Calculated properties

GaSb (space group F-43m), in uniaxial strain normal to (100), lateral lattice held / DFT-r2SCAN / minimum phonon frequency over q-points commensurate with a small supercell at a tensile strain of 27% (excluding acoustic modes at Γ, imaginary given as negative) 1.41 THz
amorphous In-Ga mixed oxide with a molar In-to-Ga ratio of 2:1, O atom (bonded to 3 In and 1 Ga; 3.24 Å from the defect) at an O vacancy holding one H (charge +1; as H on metal; the missing O was bonded to 2 In and 2 Ga; nearest metals Ga at 1.8 Å, In at 2.2 Å, Ga at 2.3 Å, In at 2.4 Å and Ga at 3.4 Å) / DFT-r2SCAN (remark: not checked against measurements; a learned potential made the glass; the structure isn't a minimum in HSE06; without the cell's charged background, about 0.2 eV higher per unit of positive charge; with the core hole its sign may differ) / ΔEB(O 1s, initial state) with respect to the pristine-film O average 0.10 eV / defect-induced initial-state shift in the O 1s binding energy of the same atom 0.13 eV
a-In–Ga–Zn–O with cation ratio In:Ga:Zn = 1:3:6, O atom (bonded to 1 Ga and 2 Zn at 1.82 to 2.03 Å), defect-free, quenched sample 8 / HSE06 on r2SCAN geometries (remark: such values missed their lab check; a learned potential made the glass) / ¹⁷O quadrupole coupling constant (C_Q) -4.73 MHz
amorphous In-Ga mixed oxide with a molar In-to-Ga ratio of 1:1, Ga atom (bonded to 5 O; 2.91 Å from the defect) at interstitial H (charge -1; as a hydroxyl; nearest metals Ga at 2.5 Å, In at 2.5 Å, In at 2.7 Å, In at 2.7 Å and In at 2.8 Å) / DFT-r2SCAN (remark: not checked against measurements; a learned potential made the glass; it may ionize in a larger cell; metals trap two of the electrons, and in HSE06 such forms are almost never as stable as charge +1; includes a lasting rearrangement of the glass; without the cell's charged background, about 0.2 eV higher per unit of positive charge; with the core hole its sign may differ) / ΔEB(Ga 1s, initial state) with respect to the pristine-film Ga average 0.01 eV / defect-induced initial-state shift in the Ga 1s binding energy of the same atom 0.23 eV
HfO2:Sr (Pca2₁, 6.25% cation-site substitution, 3.12% of O sites vacant for charge balance), (111) film at +2% biaxial strain, one quasi-random Hf30Sr2O62 cell, uniform polarization reversal with oxygen crossing the cation planes, through Pbcm / DFT-PBEsol (remark: not checked against measurements; the polar phase is strongly distorted) / polarisation switching barrier 153.7 meV per formula unit / total energy change on polarization reversal with the dopant configuration frozen 4.6 meV per formula unit / Psp (half the switching charge along c) 72.1 μC/cm²
α-cristobalite SiO2(101) with 4.9 single silanols per nm², band of the torsion of OH bonded to Hf (one mode per cell) at the reacting site before the step Hf-O-H* + SiMe3(NMe2) → Hf-O-SiMe3* + HNMe2 (earlier: HfCl4 binds at O-H and loses Cl as HCl, then H2O replaces the grafted group's Cl with OH, releasing HCl (three times)), 1.6 nm² cell / DFT-PBEsol (remark: not checked against measurements; less sure, as it couples to atoms that were held) / IR band intensity per simulation cell (electric field along the surface normal) 15 km/mol
clean (110) surface of InAs, etch step (*As)2(*AsH)InBr → the surface without it + InBr(g) (InBr leaving; once the site has reacted with 1 HBr), 1.57 nm² cell / r2SCAN+rVV10 (remark: the saddle covers only part of the step) / ZPE correction to Ea -0.04 eV
SnF4(001), reaction Sn(dmae)* + F* + Hdmae(g) → Sn(dmae)2* + HF(g) (dmae = 2-dimethylaminoethoxide) at a top Sn atom (originally bonded to 6 F), 1.65 nm² cell / r2SCAN+rVV10 (remark: not checked against measurements) / reaction energy of the ligand's uptake 0.03 eV
amorphous In-Zn mixed oxide with a molar In-to-Zn ratio of 1:3, Zn atom (bonded to 4 O at 1.90 to 2.03 Å) (the higher in coupling of 2 such), defect-free, quenched sample 7 / DFT-r2SCAN (remark: such values missed their lab check; a learned potential made the glass; the sign means little, as η is near 1) / ⁶⁷Zn NMR quadrupolar coupling parameter C_Q 16.7 MHz / electric field gradient asymmetry parameter 0.94
cleavage of the Si–Cl bond in Si(SiH3)3–Cl (a cluster model of halogen-etched silicon) by HF in aqueous solution, no further explicit waters, etchant at 1 mol/L, direct path with no adduct / r2SCAN-D4/SMD//B3LYP-D4 (remark: this method missed its lab check) / Gibbs free energy of activation ΔG‡ at 25 °C for the greatest climb from the reactants or any previously reached minimum 147.0 kJ mol⁻¹ / log10 of the pseudo-first-order Eyring rate constant per bond in s⁻¹ at 25 °C and 1 mol/L etchant -13.0
hydroxylated anatase TiO2(001), with 4.7 terminal OH per nm², C atom (bonded to 2 H, O and C) of intact adsorbed EtOH, coverage 0.78 per nm² / HSE06 ΔSCF on r2SCAN+rVV10 geometries (remark: the real surface's full reconstruction is left out) / C 1s binding energy (referenced to the vacuum level of the adsorbate-free surface, calibrated to one measured line) 292.41 eV
ligand-exchange pathway from WH2(O)Cl2 + SiH4 to WH3(O)Cl + SiH3Cl in the gas phase / r2SCAN-D4//ωB97X-D3(BJ) (remark: not checked against measurements) / ΔrH(298 K) 24.4 kJ mol⁻¹
sapphire (Al2O3), Ir_Al defect, charge +1, spin 1/2, about C3 symmetry, nucleus: O with 4 Al at 1.85 to 1.97 Å, 4.38 Å from the atom with the most spin, mean of 3 alike / PBEsol on HSE06 geometries / ¹⁷O A_iso -1.58 MHz / axial component of the ¹⁷O hyperfine tensor, (A∥ − A_iso)/2 -0.76 MHz / electric quadrupole interaction constant eQV_zz/h of O-17 2.21 MHz / net unpaired spin inside the atomic Voronoi polyhedron 0.004 electrons
trigonal LiNbO3, Re_Li defect / DFT-r2SCAN (remark: the spin is unsure) / Re local moment for q = +5 (PAW sphere) 0.77 μB / Re local moment for q = +4 (PAW sphere) 1.57 μB / Re local moment for q = +3 (PAW sphere) 2.37 μB / Re local moment for q = +2 (PAW sphere) 1.77 μB
HfO2 (space group Pca2_1), C_O-Y_Hf associate, in its lowest form at each charge / DFT-HSE06 (remark: not checked against measurements) / lowest principal value of the elastic dipole tensor for q = +1, EF = E_VBM (positive = expansive) 8.1 eV / intermediate principal value of the elastic dipole tensor (positive = expansive) for charge state +1, Fermi level at the VBM 15.2 eV / largest principal elastic dipole component, q = +1, Fermi level referenced to and set at the VBM (positive sign for lattice dilation) 23.2 eV
the reaction Si3H8* → SiH3SiH2* + SiH3* on Si-terminated PtSi(011) (axes b < a < c) precovered with 4.4 PF3 per nm², 1.58 nm² cell / optB88-vdW//rev-vdW-DF2 (remark: the same calculation in rev-vdW-DF2 missed its lab check on clean surfaces' barriers; the surface itself rearranges; the layer rearranges into a higher form than its reference, and a lower one may exist; an adsorbed state may be short-lived; the layer rearranges into a lower form than its reference; the layer has a lower arrangement that the search missed; the search may have missed a lower arrangement of the layer; only an estimate, as no saddle converged) / reverse reaction barrier with respect to separately adsorbed products 0.90 eV
complex of ReCl4 with CH3Cl produced in the gas-phase abstraction reaction between ReCl5 and CH3, quartet / ωB97X-D3(BJ) / relative entropy at 298 K and 1 bar (vs. separated reactants) -118.2 J/(mol K) / q_Hirshfeld (first reactant fragment) -0.16 e / net unpaired spin population on the atoms from the first reactant 2.99
Si3≡Si• dangling bond near the Al2O3/Si(001) interface, 0.5 Å into the Si from interface 2, the lower (001) face of Si against Al2O3, total charge 0, reaction: Si-H + H2O → Si-OH + H2 / DFT-r2SCAN (remark: one path at one site in one model; not checked against measurements) / transition-state energy relative to the isolated neutral passivated site and gas-phase H2O 1.38 eV / product-state energy referenced to the isolated neutral passivated defect and gaseous H2O -0.76 eV
zinc-blende ZnSe (space group F-43m), V_Zn-H_i associate, charge -1, C3v symmetry, local vibrational mode: the highest of 2, mainly a stretch of Se-H / DFT-r2SCAN / single-mode anharmonic fundamental ν01 2138 1/cm / anharmonic wavenumber of the first overtone 4143 1/cm / anharmonic fundamental frequency with H replaced by D 1548 1/cm / anharmonic isotopic frequency ratio ν_H/νD 1.381 / relative anharmonic correction to the harmonic frequency -5.6 %
HCl attack on a Cd(OH)(H2O)2-SH cluster representing CdS with Cd–S bond rupture in aqueous medium, 3 further explicit waters, etchant at 1 mol/L, its parts already together, a path on which the metal first binds the new group / PBE0-D3(BJ)/SMD//B3LYP-D4 (remark: this method missed its lab check; includes the metal's uptake of water; the metal may hold too few waters) / Gibbs free energy of the reactant complex relative to the separated reactants at 25 °C -68.3 kJ mol⁻¹ / ΔG_TS1 relative to the sum of the isolated reactants (Cd–Cl bond making, T = 25 °C) -59.7 kJ mol⁻¹ / intermediate free energy referenced to the free reactants (bond not yet broken, entering group other than water bonded to the metal, 25 °C) -89.7 kJ mol⁻¹ / Gibbs free energy of TS2 (Cd–S bond cleavage) relative to the separated reactants at 25 °C -22.3 kJ mol⁻¹ / ΔG of the product complex vs. separated reactants (25 °C) -29.9 kJ mol⁻¹
clean (-111)-oriented monoclinic ZrO2 surface, surface O atom (bonded to 2 Zr, and to Hf of the adsorbate; 0.1 Å above the adsorbate-free surface's top heavy atom) beside intact adsorbed HfI4, coverage 0.75 per nm² / r2SCAN ΔSCF on r2SCAN+rVV10 geometries (remark: its lab check passed, but had no case like this) / O 1s binding energy (referenced to the vacuum level of the adsorbate-free surface, calibrated to one measured line) 535.27 eV / O 1s chemical shift referenced to the substrate's own O 1s line 0.12 eV / initial-state contribution to the substrate-referenced oxygen 1s binding-energy shift 0.14 eV / core-hole screening contribution to the O 1s BE shift relative to the substrate signal -0.02 eV
amorphous InGaZnO4 with surface OH, after rearrangement, recoil ejection of Ga from the surface, kick along the outward normal to the Ga atom, which has 4 Ga-O bonds to the surface and lies 1.74 Å below the highest atom, 1.16 nm² cell at 0 K / RPBE on r2SCAN geometries (remark: not checked against measurements; a learned potential made the glass) / unrelaxed binding energy of Ga (cost of removal as a neutral atom, all atoms fixed) 10.07 eV
amorphous Ga2O3, Ga atom (bonded to 5 O; to 4 O without the defect; 3.83 Å from the defect) at interstitial H (charge -1; as a hydroxyl; nearest metals Ga at 2.4 Å, Ga at 2.5 Å, Ga at 2.7 Å, Ga at 2.7 Å and Ga at 2.8 Å) / LAK on r2SCAN geometries (remark: such values missed their lab check; a learned potential made the glass; metals trap two of the electrons) / ⁷¹Ga quadrupolar coupling constant C_Q -18.7 MHz
CoCp2 adsorbed on bare Pt(111), coverage 0.94 per nm², intact / r2SCAN+rVV10 (remark: partly dissociated, with a bond stretched by over 18%) / Q_Bader(adsorbate), net 0.40 e / adsorbate-induced work function change -1.79 eV / absolute net spin population of the adsorbate from Hirshfeld analysis 1.43 μB